Relaxed structures from a DFT study of these cases:
- a 2-atom Mn cluster on bare β-Si3N4(0001)
- a single Mn adatom on bare β-Si3N4(0001)
- a 3-atom Mn cluster on bare β-Si3N4(0001)
- a 4-atom Mn cluster on bare β-Si3N4(0001)
- a 5-atom Mn cluster on bare β-Si3N4(0001)
- a 6-atom Mn cluster on bare β-Si3N4(0001)

They can include metastable forms and reference structures, such as a clean host or a free molecule. Learned potentials proposed many of the starting structures, and made any amorphous part.

A slab (H18Mn5N60Si45, net moment 5 μB), relaxed in r2SCAN+rVV10 with the first 60 atoms held:
128
Lattice="13.1581 0 0 -6.5791 11.3953 0 0 0 25.8" pbc="T T F"
H 10.907 0.976 2
H 6.859 1.36 2
H 1.971 1.461 2
H 4.328 4.775 2
H 0.28 5.159 2
H 8.55 5.26 2
H -2.251 8.573 2
H 6.859 8.957 2
H 1.971 9.058 2
H 4.547 1.866 2.36
H -0.658 2.726 2.36
H 9.269 3.005 2.36
H -2.032 5.664 2.36
H 5.922 6.525 2.36
H 2.69 6.803 2.36
H 4.547 9.463 2.36
H -0.657 10.323 2.36
H -3.889 10.601 2.36
N 8.772 0 3.197
Si 10.487 0.212 3.197
Si 7.731 1.379 3.197
Si 1.52 2.207 3.197
N -0.204 2.392 3.197
N 4.609 2.426 3.197
N 8.752 2.779 3.197
N 2.193 3.798 3.197
Si 3.908 4.011 3.197
Si 1.152 5.177 3.197
Si 8.099 6.006 3.197
N -1.97 6.225 3.197
N 6.376 6.19 3.197
N 2.173 6.577 3.197
N -4.386 7.597 3.197
Si -2.672 7.809 3.197
Si 7.731 8.975 3.197
Si 1.52 9.804 3.197
N -0.204 9.989 3.197
N 4.609 10.023 3.197
N -4.406 10.375 3.197
N 4.386 0 4.649
N 10.985 1.02 4.649
N 1.97 1.372 4.649
N 6.782 1.406 4.649
Si 5.059 1.591 4.649
Si -1.152 2.42 4.649
Si 9.251 3.586 4.649
N -2.193 3.798 4.649
N 4.406 4.818 4.649
N 0.203 5.205 4.649
N 8.549 5.171 4.649
Si -1.52 5.39 4.649
Si 5.427 6.218 4.649
Si 2.672 7.384 4.649
N 4.386 7.597 4.649
N -2.173 8.617 4.649
N 1.97 8.969 4.649
N 6.782 9.003 4.649
Si 5.059 9.188 4.649
Si -1.152 10.017 4.649
Si -3.908 11.183 4.649
Si 10.491 0.189 6.071
Si 7.733 1.377 6.101
Si 1.504 2.215 6.074
N -0.228 2.37 6.116
N 4.623 2.417 6.105
N 8.766 2.778 6.089
N 2.193 3.813 6.127
Si 3.918 4.003 6.107
Si 1.176 5.213 6.067
Si 8.094 6.02 6.093
N -1.942 6.206 6.107
N 6.363 6.179 6.102
N 2.175 6.62 6.117
N -4.367 7.6 6.117
Si -2.644 7.799 6.117
Si 7.748 8.984 6.07
Si 1.48 9.798 6.075
N -0.234 9.979 6.111
N 4.658 10.025 6.112
N -4.435 10.414 6.106
N 2.186 11.383 6.13
N 10.88 1.058 7.536
N 2.037 1.448 7.547
N 6.778 1.456 7.543
N 8.527 5.137 7.51
N 0.239 5.154 7.533
N 6.816 8.867 7.534
N 2.008 9.029 7.548
Si 5.015 1.528 7.585
Si -1.145 2.377 7.638
Si 9.291 3.571 7.553
N 4.449 4.802 7.55
Si -1.477 5.415 7.591
Si 5.41 6.277 7.586
Si 2.669 7.42 7.641
N 4.385 7.633 7.619
N -2.176 8.574 7.58
Si 5.109 9.209 7.637
Si -1.178 9.986 7.638
Si -3.952 11.184 7.638
N -2.23 11.364 7.599
N -2.164 3.803 7.695
Mn 6.534 3.803 8.057
Si 1.343 2.389 8.775
Si 1.39 5.243 8.786
Si -5.158 8.982 8.761
Si 1.365 9.991 8.791
Si 3.856 11.375 8.775
N 8.621 2.832 8.933
N 6.426 6.008 8.945
N 4.722 2.509 8.955
N -1.954 6.172 9.024
N 2.198 6.605 9.03
N 4.689 10.033 9.031
N -0.216 10.082 9.015
N -4.462 10.407 9.021
N -0.244 2.369 9.053
Si 8.159 5.925 9.122
Si -2.567 7.767 9.104
Si 7.661 1.411 9.157
N 2.177 3.796 9.247
Si 3.987 4.067 9.193
N -4.36 7.566 9.213
N 8.801 0.007 9.253
Mn -2.537 4.609 10.133
Mn 5.884 2.316 10.606
Mn 8.129 3.906 10.592
Mn 5.778 5.167 10.645

A slab (H18Mn5N60Si45, net moment 5 μB), relaxed in r2SCAN+rVV10 with the first 60 atoms held:
128
Lattice="13.1581 0 0 -6.5791 11.3953 0 0 0 25.8" pbc="T T F"
H 10.907 0.976 2
H 6.859 1.36 2
H 1.971 1.461 2
H 4.328 4.775 2
H 0.28 5.159 2
H 8.55 5.26 2
H -2.251 8.573 2
H 6.859 8.957 2
H 1.971 9.058 2
H 4.547 1.866 2.36
H -0.658 2.726 2.36
H 9.269 3.005 2.36
H -2.032 5.664 2.36
H 5.922 6.525 2.36
H 2.69 6.803 2.36
H 4.547 9.463 2.36
H -0.657 10.323 2.36
H -3.889 10.601 2.36
N 8.772 0 3.197
Si 10.487 0.212 3.197
Si 7.731 1.379 3.197
Si 1.52 2.207 3.197
N -0.204 2.392 3.197
N 4.609 2.426 3.197
N 8.752 2.779 3.197
N 2.193 3.798 3.197
Si 3.908 4.011 3.197
Si 1.152 5.177 3.197
Si 8.099 6.006 3.197
N -1.97 6.225 3.197
N 6.376 6.19 3.197
N 2.173 6.577 3.197
N -4.386 7.597 3.197
Si -2.672 7.809 3.197
Si 7.731 8.975 3.197
Si 1.52 9.804 3.197
N -0.204 9.989 3.197
N 4.609 10.023 3.197
N -4.406 10.375 3.197
N 4.386 0 4.649
N 10.985 1.02 4.649
N 1.97 1.372 4.649
N 6.782 1.406 4.649
Si 5.059 1.591 4.649
Si -1.152 2.42 4.649
Si 9.251 3.586 4.649
N -2.193 3.798 4.649
N 4.406 4.818 4.649
N 0.203 5.205 4.649
N 8.549 5.171 4.649
Si -1.52 5.39 4.649
Si 5.427 6.218 4.649
Si 2.672 7.384 4.649
N 4.386 7.597 4.649
N -2.173 8.617 4.649
N 1.97 8.969 4.649
N 6.782 9.003 4.649
Si 5.059 9.188 4.649
Si -1.152 10.017 4.649
Si -3.908 11.183 4.649
N 8.787 0.013 6.137
Si 10.523 0.193 6.116
Si 7.754 1.406 6.072
Si 1.493 2.2 6.118
N -0.232 2.383 6.112
N 4.644 2.404 6.117
N 8.752 2.82 6.118
N 2.197 3.782 6.124
Si 3.917 3.985 6.075
Si 1.174 5.194 6.087
Si 8.058 6.018 6.066
N -1.994 6.24 6.058
N 6.337 6.161 6.114
N 2.159 6.614 6.108
N 8.745 7.609 6.119
Si -2.699 7.817 6.097
Si 7.722 9.005 6.118
Si 1.532 9.811 6.071
N -0.195 9.981 6.078
N 4.631 10.004 6.112
N -4.393 10.398 6.112
N 4.329 4.804 7.548
N 0.189 5.158 7.491
N 8.585 5.239 7.529
Si -1.514 5.467 7.5
Si -1.148 9.957 7.521
N 10.971 1.015 7.581
N 1.898 1.377 7.603
N 6.831 1.359 7.555
Si 5.098 1.6 7.638
Si -1.199 2.434 7.56
Si 9.217 3.637 7.629
N -2.203 3.844 7.625
Si 5.393 6.186 7.642
N 4.36 7.571 7.596
N -2.161 8.554 7.559
N 1.985 9.027 7.558
N 6.814 9.014 7.592
Si 5.061 9.138 7.593
Si -3.893 11.214 7.575
N -2.162 11.381 7.614
Si 2.632 7.362 7.663
Si 7.986 1.474 8.796
Si 3.793 3.765 8.781
Si 7.921 6.2 8.767
Si 1.349 10.004 8.778
N 4.602 2.385 9.035
N -0.292 2.606 9.048
Si 1.156 5.252 8.983
N -1.908 6.128 9.042
N 6.335 6.178 9.031
N 2.097 6.59 9.031
N -0.27 10.033 9.014
N 4.545 9.972 8.983
N -4.214 10.313 9.006
Si 10.585 0.181 9.112
Si 1.432 2.17 9.138
N 8.794 2.839 9.053
Si -2.569 7.719 9.132
Si 7.764 9.016 9.1
N 2.164 3.787 9.248
N -4.362 7.562 9.227
N 8.762 0.019 9.279
Mn -1.116 4.397 9.701
Mn -2.172 10.024 9.973
Mn 12.343 1.316 10.497
Mn 5.803 9.925 10.453
Mn -5.029 11.356 10.453

A slab (H18Mn5N60Si45, net moment 5 μB), relaxed in r2SCAN+rVV10 with the first 60 atoms held:
128
Lattice="13.1581 0 0 -6.5791 11.3953 0 0 0 25.8" pbc="T T F"
H 10.907 0.976 2
H 6.859 1.36 2
H 1.971 1.461 2
H 4.328 4.775 2
H 0.28 5.159 2
H 8.55 5.26 2
H -2.251 8.573 2
H 6.859 8.957 2
H 1.971 9.058 2
H 4.547 1.866 2.36
H -0.658 2.726 2.36
H 9.269 3.005 2.36
H -2.032 5.664 2.36
H 5.922 6.525 2.36
H 2.69 6.803 2.36
H 4.547 9.463 2.36
H -0.657 10.323 2.36
H -3.889 10.601 2.36
N 8.772 0 3.197
Si 10.487 0.212 3.197
Si 7.731 1.379 3.197
Si 1.52 2.207 3.197
N -0.204 2.392 3.197
N 4.609 2.426 3.197
N 8.752 2.779 3.197
N 2.193 3.798 3.197
Si 3.908 4.011 3.197
Si 1.152 5.177 3.197
Si 8.099 6.006 3.197
N -1.97 6.225 3.197
N 6.376 6.19 3.197
N 2.173 6.577 3.197
N -4.386 7.597 3.197
Si -2.672 7.809 3.197
Si 7.731 8.975 3.197
Si 1.52 9.804 3.197
N -0.204 9.989 3.197
N 4.609 10.023 3.197
N -4.406 10.375 3.197
N 4.386 0 4.649
N 10.985 1.02 4.649
N 1.97 1.372 4.649
N 6.782 1.406 4.649
Si 5.059 1.591 4.649
Si -1.152 2.42 4.649
Si 9.251 3.586 4.649
N -2.193 3.798 4.649
N 4.406 4.818 4.649
N 0.203 5.205 4.649
N 8.549 5.171 4.649
Si -1.52 5.39 4.649
Si 5.427 6.218 4.649
Si 2.672 7.384 4.649
N 4.386 7.597 4.649
N -2.173 8.617 4.649
N 1.97 8.969 4.649
N 6.782 9.003 4.649
Si 5.059 9.188 4.649
Si -1.152 10.017 4.649
Si -3.908 11.183 4.649
Si 10.48 0.19 6.103
Si 7.737 1.37 6.092
Si 1.512 2.226 6.086
N -0.215 2.37 6.094
N 4.632 2.418 6.114
N 8.738 2.791 6.092
N 2.189 3.805 6.103
Si 3.899 4.001 6.053
Si 1.166 5.219 6.117
Si 8.073 5.994 6.108
N -1.942 6.222 6.111
N 6.351 6.161 6.115
N 2.175 6.622 6.115
N -4.373 7.59 6.111
Si -2.663 7.791 6.066
Si 7.748 8.968 6.05
Si 1.499 9.783 6.086
N -0.243 9.946 6.127
N 4.655 10.019 6.118
N -4.42 10.401 6.119
N 2.176 11.375 6.108
N 10.861 1.071 7.521
N 6.801 1.337 7.547
N 2.029 1.448 7.543
Si -1.188 2.38 7.528
Si 9.241 3.606 7.538
N 4.264 4.905 7.477
N 0.219 5.135 7.547
N 8.632 5.222 7.535
N 6.799 8.804 7.495
N 2.077 9.014 7.543
Si 5.079 1.599 7.622
Si -1.465 5.372 7.571
Si 5.428 6.204 7.637
N -2.281 8.633 7.569
Si 5.083 9.211 7.637
Si -3.932 11.227 7.612
N 4.364 0.007 7.695
N 10.967 3.789 7.663
Si 2.68 7.347 7.682
N 4.418 7.617 7.708
Si -1.152 10.008 7.662
Si 3.73 3.908 8.726
Si 7.929 8.953 8.715
Si -2.778 7.564 8.775
Si 1.396 9.948 8.778
Si 7.745 1.343 9.037
N -0.225 2.19 8.956
Si 1.482 2.203 9.033
N 4.796 2.66 8.959
N 8.596 2.848 8.968
N 6.375 5.762 8.987
N -1.952 6.187 9.034
N 2.161 6.553 9.032
N -0.197 9.949 9.031
N 4.998 10.267 8.975
N -4.691 10.475 8.979
Si 10.588 0.276 9.122
Si 1.082 5.302 9.134
Si 8.069 5.829 9.15
N 2.24 11.355 9.236
Mn 0.078 0.11 9.337
Mn 6.602 3.644 9.285
N 2.149 3.788 9.253
N 8.749 7.583 9.266
Mn 11.487 2.344 10.43
Mn 9.413 4.051 10.442
Mn -1.02 5.07 10.523

A slab (H18Mn5N60Si45, net moment 15 μB), relaxed in r2SCAN+rVV10 with the first 60 atoms held:
128
Lattice="13.1581 0 0 -6.5791 11.3953 0 0 0 25.8" pbc="T T F"
H 10.907 0.976 2
H 6.859 1.36 2
H 1.971 1.461 2
H 4.328 4.775 2
H 0.28 5.159 2
H 8.55 5.26 2
H -2.251 8.573 2
H 6.859 8.957 2
H 1.971 9.058 2
H 4.547 1.866 2.36
H -0.658 2.726 2.36
H 9.269 3.005 2.36
H -2.032 5.664 2.36
H 5.922 6.525 2.36
H 2.69 6.803 2.36
H 4.547 9.463 2.36
H -0.657 10.323 2.36
H -3.889 10.601 2.36
N 8.772 0 3.197
Si 10.487 0.212 3.197
Si 7.731 1.379 3.197
Si 1.52 2.207 3.197
N -0.204 2.392 3.197
N 4.609 2.426 3.197
N 8.752 2.779 3.197
N 2.193 3.798 3.197
Si 3.908 4.011 3.197
Si 1.152 5.177 3.197
Si 8.099 6.006 3.197
N -1.97 6.225 3.197
N 6.376 6.19 3.197
N 2.173 6.577 3.197
N -4.386 7.597 3.197
Si -2.672 7.809 3.197
Si 7.731 8.975 3.197
Si 1.52 9.804 3.197
N -0.204 9.989 3.197
N 4.609 10.023 3.197
N -4.406 10.375 3.197
N 4.386 0 4.649
N 10.985 1.02 4.649
N 1.97 1.372 4.649
N 6.782 1.406 4.649
Si 5.059 1.591 4.649
Si -1.152 2.42 4.649
Si 9.251 3.586 4.649
N -2.193 3.798 4.649
N 4.406 4.818 4.649
N 0.203 5.205 4.649
N 8.549 5.171 4.649
Si -1.52 5.39 4.649
Si 5.427 6.218 4.649
Si 2.672 7.384 4.649
N 4.386 7.597 4.649
N -2.173 8.617 4.649
N 1.97 8.969 4.649
N 6.782 9.003 4.649
Si 5.059 9.188 4.649
Si -1.152 10.017 4.649
Si -3.908 11.183 4.649
Si 10.49 0.19 6.072
Si 7.731 1.38 6.102
Si 1.507 2.218 6.074
N -0.226 2.367 6.115
N 4.619 2.413 6.104
N 8.768 2.776 6.087
N 2.196 3.816 6.13
Si 3.925 4 6.11
Si 1.177 5.214 6.068
Si 8.09 6.018 6.094
N -1.942 6.205 6.109
N 6.362 6.184 6.101
N 2.176 6.621 6.117
N -4.367 7.598 6.12
Si -2.644 7.798 6.118
Si 7.748 8.983 6.071
Si 1.48 9.799 6.076
N -0.234 9.979 6.111
N 4.658 10.026 6.112
N -4.436 10.414 6.106
N 2.184 11.384 6.132
N 10.886 1.055 7.538
N 2.029 1.446 7.548
N 6.775 1.455 7.547
Si 9.297 3.572 7.544
N 8.523 5.138 7.519
N 0.241 5.157 7.536
N 6.816 8.876 7.536
N 2.008 9.031 7.548
Si 5.011 1.53 7.585
Si -1.142 2.377 7.636
N 4.455 4.794 7.557
Si -1.475 5.414 7.592
Si 5.41 6.274 7.586
Si 2.669 7.421 7.641
N 4.384 7.632 7.616
N -2.172 8.571 7.582
Si 5.107 9.208 7.637
Si -1.178 9.986 7.638
Si -3.952 11.185 7.639
N -2.231 11.362 7.595
N -2.161 3.803 7.686
Mn 6.576 3.81 8.176
Si 1.346 2.393 8.777
Si 1.392 5.248 8.788
Si -5.159 8.986 8.764
Si 1.363 9.986 8.795
Si 3.853 11.376 8.777
N 8.65 2.811 8.921
N 4.691 2.484 8.966
N 6.421 6.041 8.952
N -1.96 6.163 9.03
N 2.197 6.612 9.034
N 4.684 10.031 9.032
N -0.219 10.085 9.019
N -4.462 10.411 9.024
N -0.243 2.373 9.054
Si 8.149 5.946 9.122
Si -2.561 7.765 9.106
Si 7.661 1.407 9.151
Si 3.991 4.058 9.193
N -4.354 7.575 9.225
N 8.797 0.004 9.261
N 2.178 3.802 9.252
Mn -2.532 4.6 10.144
Mn 8.12 3.911 10.51
Mn 5.867 2.318 10.599
Mn 5.776 5.185 10.654

A slab (H18Mn5N60Si45, net moment 5 μB), relaxed in PBEsol with the first 60 atoms held:
128
Lattice="13.1581 0 0 -6.5791 11.3953 0 0 0 25.8" pbc="T T F"
H 10.907 0.976 2
H 6.859 1.36 2
H 1.971 1.461 2
H 4.328 4.775 2
H 0.28 5.159 2
H 8.55 5.26 2
H -2.251 8.573 2
H 6.859 8.957 2
H 1.971 9.058 2
H 4.547 1.866 2.36
H -0.658 2.726 2.36
H 9.269 3.005 2.36
H -2.032 5.664 2.36
H 5.922 6.525 2.36
H 2.69 6.803 2.36
H 4.547 9.463 2.36
H -0.657 10.323 2.36
H -3.889 10.601 2.36
N 8.772 0 3.197
Si 10.487 0.212 3.197
Si 7.731 1.379 3.197
Si 1.52 2.207 3.197
N -0.204 2.392 3.197
N 4.609 2.426 3.197
N 8.752 2.779 3.197
N 2.193 3.798 3.197
Si 3.908 4.011 3.197
Si 1.152 5.177 3.197
Si 8.099 6.006 3.197
N -1.97 6.225 3.197
N 6.376 6.19 3.197
N 2.173 6.577 3.197
N -4.386 7.597 3.197
Si -2.672 7.809 3.197
Si 7.731 8.975 3.197
Si 1.52 9.804 3.197
N -0.204 9.989 3.197
N 4.609 10.023 3.197
N -4.406 10.375 3.197
N 4.386 0 4.649
N 10.985 1.02 4.649
N 1.97 1.372 4.649
N 6.782 1.406 4.649
Si 5.059 1.591 4.649
Si -1.152 2.42 4.649
Si 9.251 3.586 4.649
N -2.193 3.798 4.649
N 4.406 4.818 4.649
N 0.203 5.205 4.649
N 8.549 5.171 4.649
Si -1.52 5.39 4.649
Si 5.427 6.218 4.649
Si 2.672 7.384 4.649
N 4.386 7.597 4.649
N -2.173 8.617 4.649
N 1.97 8.969 4.649
N 6.782 9.003 4.649
Si 5.059 9.188 4.649
Si -1.152 10.017 4.649
Si -3.908 11.183 4.649
N 8.795 0.018 6.15
Si 10.531 0.202 6.132
Si 7.753 1.404 6.082
Si 1.493 2.198 6.127
N -0.234 2.387 6.119
N 4.641 2.395 6.127
N 8.746 2.827 6.129
N 2.197 3.78 6.136
Si 3.918 3.988 6.087
Si 1.171 5.193 6.094
Si 8.054 6.012 6.075
N -2.003 6.245 6.058
N 6.333 6.16 6.123
N 2.157 6.614 6.114
N 8.732 7.608 6.128
Si -2.718 7.815 6.079
Si 7.707 9.004 6.133
Si 1.559 9.811 6.085
N -0.175 9.986 6.069
N 4.628 10.003 6.12
N -4.389 10.392 6.118
N 0.178 5.162 7.492
N 8.594 5.253 7.547
Si -1.518 5.487 7.513
N -2.164 8.563 7.533
Si -1.116 9.941 7.496
N 10.965 1.031 7.599
N 6.824 1.333 7.567
N 1.896 1.371 7.615
Si -1.198 2.449 7.577
N 4.334 4.803 7.563
N 4.35 7.571 7.604
N 1.957 9.018 7.585
N 6.815 9.034 7.617
Si 5.05 9.144 7.618
Si -3.912 11.215 7.58
Si 5.096 1.611 7.658
Si 9.207 3.636 7.651
N -2.211 3.864 7.656
Si 5.394 6.194 7.657
Si 2.62 7.343 7.687
N -2.16 11.361 7.658
Si 7.988 1.464 8.814
Si 3.773 3.76 8.795
Si 7.925 6.228 8.782
Si 1.334 9.997 8.825
Si 1.123 5.226 9.016
N 4.512 9.962 9.007
N 4.598 2.379 9.062
N -0.293 2.658 9.061
N 8.777 2.847 9.079
N -1.894 6.171 9.071
N 6.335 6.211 9.055
N 2.089 6.563 9.056
Si -2.595 7.749 9.077
N -0.315 9.984 9.058
N -4.152 10.3 9.056
Si 10.618 0.197 9.154
Si 1.421 2.139 9.18
Si 7.714 9.052 9.17
N 8.754 0.014 9.327
N 2.15 3.77 9.28
N -4.359 7.594 9.281
Mn -1.096 4.401 9.67
Mn -2.276 10.153 9.657
Mn 5.82 10.118 10.408
Mn -0.696 1.324 10.46
Mn -5.076 11.349 10.456

A slab (H18Mn5N60Si45, net moment 5 μB), relaxed in rev-vdW-DF2 with the first 60 atoms held:
128
Lattice="13.1581 0 0 -6.5791 11.3953 0 0 0 25.8" pbc="T T F"
H 10.907 0.976 2
H 6.859 1.36 2
H 1.971 1.461 2
H 4.328 4.775 2
H 0.28 5.159 2
H 8.55 5.26 2
H -2.251 8.573 2
H 6.859 8.957 2
H 1.971 9.058 2
H 4.547 1.866 2.36
H -0.658 2.726 2.36
H 9.269 3.005 2.36
H -2.032 5.664 2.36
H 5.922 6.525 2.36
H 2.69 6.803 2.36
H 4.547 9.463 2.36
H -0.657 10.323 2.36
H -3.889 10.601 2.36
N 8.772 0 3.197
Si 10.487 0.212 3.197
Si 7.731 1.379 3.197
Si 1.52 2.207 3.197
N -0.204 2.392 3.197
N 4.609 2.426 3.197
N 8.752 2.779 3.197
N 2.193 3.798 3.197
Si 3.908 4.011 3.197
Si 1.152 5.177 3.197
Si 8.099 6.006 3.197
N -1.97 6.225 3.197
N 6.376 6.19 3.197
N 2.173 6.577 3.197
N -4.386 7.597 3.197
Si -2.672 7.809 3.197
Si 7.731 8.975 3.197
Si 1.52 9.804 3.197
N -0.204 9.989 3.197
N 4.609 10.023 3.197
N -4.406 10.375 3.197
N 4.386 0 4.649
N 10.985 1.02 4.649
N 1.97 1.372 4.649
N 6.782 1.406 4.649
Si 5.059 1.591 4.649
Si -1.152 2.42 4.649
Si 9.251 3.586 4.649
N -2.193 3.798 4.649
N 4.406 4.818 4.649
N 0.203 5.205 4.649
N 8.549 5.171 4.649
Si -1.52 5.39 4.649
Si 5.427 6.218 4.649
Si 2.672 7.384 4.649
N 4.386 7.597 4.649
N -2.173 8.617 4.649
N 1.97 8.969 4.649
N 6.782 9.003 4.649
Si 5.059 9.188 4.649
Si -1.152 10.017 4.649
Si -3.908 11.183 4.649
N 8.795 0.017 6.149
Si 10.533 0.201 6.137
Si 7.753 1.405 6.087
Si 1.492 2.195 6.135
N -0.236 2.387 6.125
N 4.641 2.395 6.132
N 8.747 2.828 6.133
N 2.196 3.78 6.138
Si 3.918 3.988 6.092
Si 1.17 5.195 6.099
Si 8.055 6.011 6.082
N -1.998 6.239 6.067
N 6.332 6.16 6.128
N 2.159 6.616 6.12
N 8.736 7.608 6.133
Si -2.712 7.811 6.087
Si 7.708 9.006 6.14
Si 1.553 9.811 6.089
N -0.182 9.985 6.078
N 4.631 10.002 6.126
N -4.389 10.394 6.125
N 0.188 5.166 7.507
Si -1.511 5.479 7.527
N -2.164 8.557 7.548
Si -1.122 9.94 7.513
N 10.968 1.025 7.611
N 6.827 1.339 7.576
N 1.893 1.372 7.628
Si -1.194 2.443 7.591
N 4.333 4.801 7.574
N 8.589 5.252 7.557
N 4.353 7.573 7.614
N 1.957 9.023 7.593
N 6.819 9.036 7.629
Si 5.053 9.149 7.632
Si -3.914 11.214 7.594
Si 5.1 1.609 7.666
Si 9.207 3.636 7.659
N -2.209 3.859 7.661
Si 5.393 6.191 7.667
Si 2.62 7.353 7.696
N -2.162 11.363 7.664
Si 7.969 1.471 8.847
Si 3.792 3.769 8.828
Si 7.927 6.205 8.816
Si 1.34 9.98 8.857
Si 1.129 5.238 9.036
N 4.517 9.963 9.029
N 4.608 2.378 9.078
N -0.294 2.644 9.084
N 8.778 2.848 9.093
N -1.898 6.164 9.085
N 6.331 6.201 9.071
N 2.088 6.582 9.076
Si -2.592 7.746 9.1
N -0.312 9.992 9.071
N -4.162 10.305 9.075
Si 10.61 0.197 9.173
Si 1.425 2.143 9.203
Si 7.715 9.046 9.189
N 8.746 0.015 9.339
N 2.159 3.779 9.294
N -4.36 7.584 9.293
Mn -1.102 4.4 9.733
Mn -2.275 10.161 9.73
Mn -0.741 1.324 10.521
Mn 5.818 10.079 10.468
Mn -5.077 11.37 10.512

A slab (H18Mn5N60Si45, net moment 13 μB), relaxed in PBEsol with the first 60 atoms held:
128
Lattice="13.1581 0 0 -6.5791 11.3953 0 0 0 25.8" pbc="T T F"
H 10.907 0.976 2
H 6.859 1.36 2
H 1.971 1.461 2
H 4.328 4.775 2
H 0.28 5.159 2
H 8.55 5.26 2
H -2.251 8.573 2
H 6.859 8.957 2
H 1.971 9.058 2
H 4.547 1.866 2.36
H -0.658 2.726 2.36
H 9.269 3.005 2.36
H -2.032 5.664 2.36
H 5.922 6.525 2.36
H 2.69 6.803 2.36
H 4.547 9.463 2.36
H -0.657 10.323 2.36
H -3.889 10.601 2.36
N 8.772 0 3.197
Si 10.487 0.212 3.197
Si 7.731 1.379 3.197
Si 1.52 2.207 3.197
N -0.204 2.392 3.197
N 4.609 2.426 3.197
N 8.752 2.779 3.197
N 2.193 3.798 3.197
Si 3.908 4.011 3.197
Si 1.152 5.177 3.197
Si 8.099 6.006 3.197
N -1.97 6.225 3.197
N 6.376 6.19 3.197
N 2.173 6.577 3.197
N -4.386 7.597 3.197
Si -2.672 7.809 3.197
Si 7.731 8.975 3.197
Si 1.52 9.804 3.197
N -0.204 9.989 3.197
N 4.609 10.023 3.197
N -4.406 10.375 3.197
N 4.386 0 4.649
N 10.985 1.02 4.649
N 1.97 1.372 4.649
N 6.782 1.406 4.649
Si 5.059 1.591 4.649
Si -1.152 2.42 4.649
Si 9.251 3.586 4.649
N -2.193 3.798 4.649
N 4.406 4.818 4.649
N 0.203 5.205 4.649
N 8.549 5.171 4.649
Si -1.52 5.39 4.649
Si 5.427 6.218 4.649
Si 2.672 7.384 4.649
N 4.386 7.597 4.649
N -2.173 8.617 4.649
N 1.97 8.969 4.649
N 6.782 9.003 4.649
Si 5.059 9.188 4.649
Si -1.152 10.017 4.649
Si -3.908 11.183 4.649
Si 10.49 0.201 6.082
Si 7.726 1.384 6.112
Si 1.514 2.215 6.083
N -0.219 2.371 6.115
N 4.622 2.413 6.107
N 8.784 2.762 6.087
Si 3.932 4.001 6.121
Si 1.171 5.216 6.082
Si 8.086 6.009 6.101
N -1.941 6.203 6.119
N 6.359 6.194 6.104
N 2.174 6.625 6.127
N -4.372 7.59 6.143
Si -2.645 7.797 6.124
Si 7.74 8.98 6.081
Si 1.484 9.796 6.086
N -0.232 9.973 6.116
N 4.656 10.035 6.112
N -4.436 10.407 6.107
N 2.201 3.821 6.159
N 2.182 11.386 6.154
N 10.888 1.075 7.546
N 2.048 1.434 7.545
Si 9.308 3.548 7.545
N 8.47 5.093 7.528
N 6.799 8.883 7.548
Si 5.011 1.52 7.59
N 6.787 1.514 7.573
Si -1.118 2.389 7.648
N 4.499 4.784 7.589
N 0.246 5.172 7.566
Si -1.477 5.417 7.617
Si 5.415 6.315 7.589
N 4.369 7.651 7.607
N -2.168 8.555 7.596
N 1.996 9.036 7.571
Si 5.086 9.233 7.646
Si -1.171 9.973 7.645
Si -3.939 11.171 7.639
N -2.219 11.343 7.565
N -2.15 3.808 7.668
Si 2.658 7.426 7.657
Mn 6.536 3.897 8.137
Si 10.394 0.009 8.788
Si 1.394 2.393 8.791
Si 1.42 5.241 8.813
Si -5.161 8.979 8.772
Si 1.346 10.015 8.811
N 4.581 2.383 8.981
N 8.81 2.782 8.998
N 6.422 6.153 8.968
N 4.639 10.043 9.049
N -4.436 10.399 9.039
N -0.204 2.398 9.062
Si 8.16 5.913 9.149
N -2.024 6.134 9.064
N 2.24 6.606 9.069
Si -2.577 7.768 9.127
N -0.244 10.087 9.052
Si 7.64 1.471 9.189
Si 4.038 3.996 9.191
N 8.76 0.04 9.308
N 2.228 3.806 9.303
N -4.364 7.565 9.259
Mn 10.284 4.641 10.022
Mn 7.87 3.79 10.33
Mn 5.752 5.16 10.446
Mn 5.871 2.559 10.467
